First-principles data

crystal; symmetry; system; theory; result
rhombohedral Lu₂Zr₃S₉; #166; -; r2SCAN+rVV10; magnetic moment 0.00 μB/atom
orthorhombic Gd₂ZrO₅; #63; -; r2SCAN+rVV10; formation energy -3.75 eV/atom
Cu3PSe4; Pmn21; (110) surface; r2SCAN; surface energy 0.20 J/m2
monoclinic RbCu₉MgMnSb₄S₁₃; #5; -; HSE06; formation energy -0.49 eV/atom